Calculated properties

Formula & Case & Method & Remark & Width of a shear domain wall (Frenkel-Kontorova model) [nm] \\
\hline
a parallel bilayer of MoSi2N4 sliding from AbBcBbA BcCaCcB to AbBcBbA CaAbAaC stacking & under a vertical pressure of 4 GPa, sites lettered from the bottom, anions in capitals & LDA & the same calculation in r2SCAN+rVV10 missed its lab check & 4.89 \\
a bilayer of MoSSe (Se-Mo-S from the bottom) on MoSSe (S-Mo-Se from the bottom) sliding from AbA BcB to AbA CaC stacking & under a vertical pressure of 1 GPa, sites lettered from the bottom, anions in capitals & optB86b-vdW & the same calculation in r2SCAN+rVV10 missed its lab check; sensitive to the choice of valence shells & 3.39 \\